DFT results

We ran revTPSS on InBiFe2O6 (indium bismuth iron oxide) (No. 146) and found that its maximum spin magnetic moment on a single atom is 3.815 μ_B.
When La2LuAlO6 (lanthanum lutetium aluminum oxide) (No. 148) is calculated with SevenNet-l3i5 (machine-learned potential) (remark: without LO-TO splitting), the highest-frequency Γ mode without LO–TO splitting is 681 1/cm.
When NaLuTi2O6 (sodium lutetium titanium oxide) (No. 38) (under 2.5 GPa pressure) is calculated with HSE06, the calculated band-gap energy is 3.98 eV.
When Au3Cu5Sn8 (Pm) (+1% uniaxial strain along [001]) is calculated with PBEsol, the atomic volume is 19.9 A^3/atom.
We ran HSEsol on a sheet of BiSbSe3 and found that its IP is 6.02 eV.
We ran rigid-ion Morse (force field) on BaCaTi2O6 (barium calcium titanium oxide) (No. 123) ([110]–[001] shear strain: +1.8%) and found that its strain-induced change in total energy is 1.461 meV per atom and its shear stress τ is 2.145 GPa.
We ran PBEsol on HfZrV2O8 (C222) and found that its density is 5.649 g/cm^3, its average distance from each atom to its closest neighbor is 1.944 Å, its unit cell dimension a is 5.422 Å, its lattice parameter b is 9.990 Å, its cell parameter along the c axis is 5.422 Å and its mean distance between the vanadium site and the 6 closest atoms is 1.937 Å.
When ScZnInO4 (scandium zinc indium oxide) (No. 160) (-2.4% strain along [11-20], no Poisson relaxation) is calculated with PBE0, the calculated minimum direct energy gap is 4.283 eV.
We ran GFN1-xTB (tight binding) on B2NP (No. 187) (remark: doubtful: it relaxed to a cell whose proportions differ from the given one's by over 8%) and found that its single-crystal elastic constant C44 is 4.21 GPa and its Hill-averaged Poisson ratio is 0.420.
We ran PBEsol on ZrTi4N5 (R-3m) (-1% uniaxial strain along [0001]) and found that its calculated band-gap energy is 0.00 eV.
When TiHfSrBaO6 (No. 216) (-2.25% equibiaxial strain in (001)) is calculated with WC, the strain-induced change in total energy is 17.80 meV per atom and the average in-plane stress (tensile positive) is -9.825 GPa.
We ran PET-MAD-S 1.6 (machine-learned potential) on InSc3Al2N6 (indium scandium aluminum nitride) (No. 156) and found that its heat of formation is -1.45 eV/atom.